DFT results

* ZnAuLa<sub>2</sub>Si<sub>2</sub> (P-6m2, hexagonal), point defect Va<sub>Au</sub><sup>0</sup>, 24 atoms per supercell: WC N(E) within ~0.4 eV of E<sub>F</sub> 0.678 states/eV per atom
* MnCaCsCl<sub>6</sub> (C2, monoclinic), (100) slab, slab thickness = 10.4 Å: DFT (LDA) (remark: doubtful: it includes the strain energy of another functional's geometry) γ<sub>surf</sub> 0.24 J/m^2
* Bi2SSe2 (Pnma), (001) surface, 17.3 Å film: DFT (r2SCAN) γ<sub>surf</sub> 0.28 J/m^2
* IrV<sub>2</sub>Ti (F-43m, cubic), point defect Va<sub>Ir</sub><sup>0</sup>, pure-element reservoirs, 32-atom supercell: vdW-DF2 (remark: doubtful: it includes the strain energy of another functional's geometry) formation energy 3.94 eV
* Fe4Pt2Pd3 (C2/m): DFT (PBEsol) calculated band-gap energy 0.00 eV
* Nb<sub>4</sub>B<sub>7</sub>C (P-6m2, hexagonal): PET-OMAD-S (machine-learned potential) Debye temperature from elastic wave velocities 813.6 K
* Cd<sub>3</sub>Pb<sub>3</sub>S<sub>4</sub>Se<sub>2</sub> (Cm, monoclinic), point defect S<sub>Se</sub><sup>0</sup> (next to 3 Cd and 1 Pb), 36 atoms per supercell: r2SCAN0 calculated largest eigenvalue gap in the neighborhood of the Fermi level 2.624 eV, calculated E<sub>gap</sub> (HOMO-LUMO) 2.624 eV
* Sc<sub>5</sub>Si<sub>6</sub> (P2/m, monoclinic), point defect Ti<sub>Sc</sub> (site 2 of 3), substitution level 1/20: DFT (r2SCAN) substitutional energy 0.42 eV
* Ca2AgAuAs2 (P-6m2), (11-20) surface, 8.8 Å film: HSE12s (remark: doubtful: this k-mesh is coarse for a metal) ionization potential (IP) 4.38 eV
* Fe6Ge2P (P-62m): DFT (PBEsol) N(E) within ~0.4 eV of E<sub>F</sub> 0.837 states/eV per atom, spin polarization ratio near the Fermi energy -75.10 %, maximum site-projected spin moment 2.263 μB
* Sc<sub>6</sub>As<sub>2</sub>Te<sub>3</sub>Se (C2/m, monoclinic), point defect Se<sub>As</sub><sup>0</sup>, pure-element reservoirs, 36-atom supercell: MACE-MPA-0 (machine-learned potential) formation energy -0.29 eV
* Nb<sub>2</sub>WTi<sub>2</sub>C<sub>5</sub> (R3m, rhombohedral): DFT (PBEsol) N(E) within ~0.4 eV of E<sub>F</sub> 0.323 states/eV per atom
* alpha-Ga4GeO8 (C2/m), Hg substituting for Ga (6-fold site), 1 in 8: DFT (r2SCAN) unit cell dimension a 12.71 Å, lattice constant b 3.032 Å, lattice parameter c 9.600 Å, mean dopant–neighbour distance over the 6 closest atoms 2.218 Å, per-atom volume change ΔV/V<sub>0</sub> 5.634 %
* rock-salt MgSe (Fm-3m, cubic): hybrid DFT (HSE06) Poisson's ratio (Voigt–Reuss–Hill average) 0.221, polycrystalline longitudinal sound velocity 5.496 km/s, isotropic aggregate V<sub>S</sub> 3.289 km/s, Debye temperature from elastic wave velocities 396.5 K
* HgNa<sub>2</sub>F<sub>4</sub> (C2/m, monoclinic): hybrid DFT (HSE06) calculated band-gap energy 4.22 eV
* B8 BaO, (11-20) slab, slab thickness = 3.7 Å: HSEsol (remark: doubtful: it includes the strain energy of another functional's geometry) γ<sub>surf</sub> 0.36 J/m^2
* CoFe<sub>2</sub>Nb<sub>3</sub>Ti<sub>6</sub> (Cmmm, orthorhombic): DFT (r2SCAN) N(E) within ~0.4 eV of E<sub>F</sub> 0.810 states/eV per atom, spin polarization ratio near the Fermi energy 4.29 %, maximum site-projected spin moment 1.336 μB
* RbVN2 (Fd-3m), P substituting for N, 1 in 16: PET-MAD-S 1.6 (machine-learned potential) (remark: doubtful: the cell's symmetry or starting geometry may have kept it from a lower structure) substitutional energy 1.59 eV
* AgScAs<sub>2</sub> (P4/nmm, tetragonal), (101) slab, slab thickness = 10.7 Å: PET-OMat-S (machine-learned potential) γ<sub>surf</sub> 0.96 J/m^2
* InPtMg<sub>2</sub>Sr (I4mm, tetragonal), point defect Mg<sub>Pt</sub><sup>0</sup>, 25 atoms per supercell: DFT (r2SCAN) N(E) within ~0.4 eV of E<sub>F</sub> 0.521 states/eV per atom
* KCr5S8 (C2/m): r2SCAN+rVV10 (remark: not the ground state) maximum site-projected spin moment 2.907 μB
* SnAg<sub>6</sub>Mg<sub>8</sub> (R-3, rhombohedral), (11-20) slab, slab thickness = 8.0 Å: DFT (r2SCAN) γ<sub>surf</sub> 0.81 J/m^2
* AlPt<sub>2</sub> (Pnma, orthorhombic), (100) slab, slab thickness = 10.8 Å: mBEEF (remark: doubtful: it includes the strain energy of another functional's geometry) γ<sub>surf</sub> 1.98 J/m^2
* C15 Al<sub>2</sub>Sc, point defect C<sub>i</sub><sup>0</sup>, 24 atoms per supercell: DFT (r2SCAN) largest displacement magnitude among host-lattice atoms 0.293 Å
* Ir<sub>2</sub>Nb (I4<sub>1</sub>/amd, tetragonal), (001) slab, slab thickness = 12.0 Å: LDA (VWN) (remark: doubtful: it includes the strain energy of another functional's geometry) γ<sub>surf</sub> 3.33 J/m^2
* Sc<sub>2</sub>CaO<sub>4</sub> (Cmcm, orthorhombic), point defect Y<sub>Ca</sub>, substitution level 1/6: DFT (r2SCAN) substitutional energy -0.34 eV
* Co3Pd2 (P-6m2), Fe substituting for Co (site 1 of 4), 16.7% Fe: DFT (LDA) N(E) within ~0.4 eV of E<sub>F</sub> 1.188 states/eV per atom, spin polarization ratio near the Fermi energy -47.41 %, total magnetic moment per cell 12.34 μB, maximum site-projected spin moment 2.601 μB
* BiInRb<sub>2</sub>I<sub>6</sub> (R3, rhombohedral): DFT (PBEsol) elastic stiffness c33 12.76 GPa, elastic stiffness c44 7.82 GPa, highest phonon frequency at q = 0 for the cell used in the calculation 107.5 1/cm, Poisson's ratio (Voigt–Reuss–Hill average) 0.351, polycrystalline longitudinal sound velocity 2.050 km/s, isotropic aggregate V<sub>S</sub> 0.982 km/s
* MgY3O (R-3m): OFR2 N(E) within ~0.4 eV of E<sub>F</sub> 0.700 states/eV per atom
* CuLa<sub>2</sub>Si (R3m, rhombohedral), point defect O<sub>i</sub><sup>0</sup>, 32 atoms per supercell: HISS N(E) within ~0.4 eV of E<sub>F</sub> 0.514 states/eV per atom
* Sr<sub>2</sub>H<sub>3</sub>B<sub>5</sub>O<sub>11</sub> (C2, monoclinic), point defect Va<sub>B</sub><sup>0</sup> (site 3 of 3), 42 atoms per supercell: HSEsol calculated largest eigenvalue gap in the neighborhood of the Fermi level 3.578 eV, calculated E<sub>gap</sub> (HOMO-LUMO) 2.621 eV, total magnetic moment per cell 1 μB, maximum site-projected spin moment 0.687 μB
* Pt<sub>3</sub>TaSe<sub>8</sub> (P-3m1, trigonal), point defect Pt<sub>Se</sub><sup>0</sup> (site 1 of 4), 36 atoms per supercell: r2SCAN+D3(BJ) average outward displacement of the defect's nearest neighbors 0.035 Å, largest displacement magnitude among host-lattice atoms 0.153 Å